Calculated properties

PBEsol run on Fe₁₃Ge₃ (Pm3̄m, #221), As_Ge, 1/6 substitution finished: substitution energy = 0.16 eV
PBEsol run on Sr2Au2Bi (P4/mbm), Cu substituting for Au, 1 in 12 finished: substitution energy = 1.10 eV
r2SCAN run on Ti2C (R-3m), F substituting for C, 1 in 12 finished: substitution energy = -1.08 eV
LDA run on Hg₃Te₅Zn₂ (F222, #22), I_Te (site 2 of 3), 1/15 substitution finished: substitution energy = 0.25 eV
r2SCAN run on MgS₃Zn₂ (Cm, #8), Cd_Zn, 1/10 substitution finished: substitution energy = 0.43 eV
r2SCAN+D3(BJ) run on Au₂Sb (P6₃/mmc, #194), Ga_Sb, 1/8 substitution finished: substitution energy = -0.32 eV
LDA run on Mo₂Si₃Ta₂W (C2/c, #15), Pb_Ta, 1/8 substitution (remark: doubtful: it includes the strain energy of another functional's geometry) finished: substitution energy = 4.69 eV
LDA run on Cu₆Ni₅Rh (P2/m, #10), Fe_Ni (next to 8 Cu and 4 Ni), 1/10 substitution (remark: doubtful: it includes the strain energy of another functional's geometry) finished: substitution energy = 0.12 eV